First-principles data

| compound | space group | functional | volume [Å^3/atom] |
|---|---|---|---|
| Ti3Si2N6 | P-3m1 | r2SCAN | 10.3 |
| Ba2Ir2Ge | Immm | r2SCAN | 24.9 |